Na2TlPO4 (100) surface (space group I-42m), 11.2 Å film / r2SCAN+D3(BJ) / E_vac − E_VBM: 6.04 eV